DFT results

## CrAs (chromium monoarsenide) (#62)
DFT (PBEsol) results
remark: doubtful
density of states within about 0.2 eV of the Fermi level: 0.410 states/eV per atom

## In2Al2PBi3 (#25), +1.5% shear deformation between [001] and [100]
DFT (PBE) results
energy relative to the unstrained cell: 0.603 meV/atom
shear stress: 0.391 GPa

## Ti4PdPt3Si4 (P-43m)
DFT-LDA results
volume: 16.3 Å³ per atom

## SnPbSeTe (#31), at p = 1.5 GPa
B3LYP results
calculated band gap: 1.37 eV

## Ta4FeTe4Se4 (#216)
DFT (r2SCAN) results
remark: not the ground state
energy of formation: -0.58 eV per atom

## Cd2ZnS2Se (#44)
HSE06@PBE results
calculated smallest direct gap: 1.753 eV

## ScInGaN3 (#8)
DFT (PBE) results
mean electron mass: 0.20 electron masses

## SnSi5N8 (#166)
GFN1-xTB (tight binding) results
remark: without LO-TO splitting
top optical phonon: 776 cm⁻¹